Computed values

Crystal; Symmetry; Method; Static index of refraction (electronic only); High-frequency dielectric constant; Refractive index at 589 nm; Zero-frequency electronic birefringence Δn(0); Δn(589 nm); Energy at which direct absorption first reaches 1 per micrometre [eV]
CoCr2Se4; C2/m; r²SCAN shifted to the HSE06 gap; 3.59; 12.9; 4.03; 0.221; 0.381; 1.43